clean Si(111)-2×2 with adatoms, band of the symmetric P-H stretch of PH2 bonded to Si (one mode per cell) at the reacting site after the step PH3(g) → PH2* + H* (at an adatom and the nearest rest atom (bare Si and bare Si)), in-plane cell area of 1.5 nm² by rev-vdW-DF2 (remark: not checked against measurements; the product may have lower forms) -> IR intensity per cell from the dynamic dipole normal to the surface 3.7 km/mol